Calculated properties

r²SCAN run on MnCrTi (#74) finished: Ti-3d N(E_F) per eV per Ti atom = 0.42, Cr-3d N(E_F) per eV per Cr atom = 0.61, Mn-3d N(E_F) per eV per Mn atom = 0.48
r²SCAN run on Ti2TaSb (Ama2) finished: Ti-3d N(E_F) per eV per Ti atom = 1.08, Ta-5d N(E_F) per eV per Ta atom = 0.80, Sb-5s N(E_F) per eV per Sb atom = 0.010, Sb-5p N(E_F) per eV per Sb atom = 0.096
r²SCAN run on InZn₂Zr₂ (#65) finished: Zr-4d N(E_F) per eV per Zr atom = 0.83, Zn-3d N(E_F) per eV per Zn atom = 0.016, In-5s N(E_F) per eV per In atom = 0.010, In-5p N(E_F) per eV per In atom = 0.24
r²SCAN run on V₈N (#136) finished: V-3d N(E_F) per eV per V atom = 0.98, N-2p N(E_F) per eV per N atom = 0.053
r²SCAN run on ZrMg₅ (#12) finished: Zr-4d N(E_F) per eV per Zr atom = 1.45
r²SCAN run on Ag₃Ca₄Li (#25) finished: Ca-3d N(E_F) per eV per Ca atom = 0.56, Ag-4d N(E_F) per eV per Ag atom = 0.025
r²SCAN run on GaCaSr₂ (#82) finished: Sr-4d N(E_F) per eV per Sr atom = 0.44, Ca-3d N(E_F) per eV per Ca atom = 0.30, Ga-4s N(E_F) per eV per Ga atom = 0.010, Ga-4p N(E_F) per eV per Ga atom = 0.57
r²SCAN+U+rVV10 run on V₂TlCl₈ (#12) finished: Tl-6s N(E_F) per eV per Tl atom = 0.046, Tl-6p N(E_F) per eV per Tl atom = 0.073, V-3d N(E_F) per eV per V atom = 1.65, Cl-3p N(E_F) per eV per Cl atom = 0.21
r²SCAN run on Sc6Ni5Al (Cmmm) finished: Sc-3d N(E_F) per eV per Sc atom = 0.59, Ni-3d N(E_F) per eV per Ni atom = 0.50, Al-3p N(E_F) per eV per Al atom = 0.58
r²SCAN run on CuSc (#62) finished: Sc-3d N(E_F) per eV per Sc atom = 0.95, Cu-3d N(E_F) per eV per Cu atom = 0.075
r²SCAN run on GaSc₄PSe₂ (#10) finished: Sc-3d N(E_F) per eV per Sc atom = 0.34, Ga-4s N(E_F) per eV per Ga atom = 0.002, Ga-4p N(E_F) per eV per Ga atom = 0.32, P-3p N(E_F) per eV per P atom = 0.046, Se-4p N(E_F) per eV per Se atom = 0.052
r²SCAN run on NiSrGe (#198) finished: Sr-4d N(E_F) per eV per Sr atom = 0.17, Ni-3d N(E_F) per eV per Ni atom = 0.20, Ge-4s N(E_F) per eV per Ge atom = 0.011, Ge-4p N(E_F) per eV per Ge atom = 0.22